Calculated properties

Within DFT-r2SCAN, BeAg2VSe4 (space group No. 82) is found to have a net moment of 0.12 μB per atom.
C12H12Br2Cl2CuN2 (space group No. 2) (+1.5% biaxial strain in the (001) plane) was studied in N12-SX, where its net moment equals 0.03 μB per atom.
Within DFT (LDA), MnAlBSnO6 (space group R3) (on the lattice of HgAlBSnO6) is found to have a net moment of 0.50 μB per atom.
Ti3Co4 (space group No. 139) was studied in LDA (VWN), where its net moment equals 0.70 μB per atom.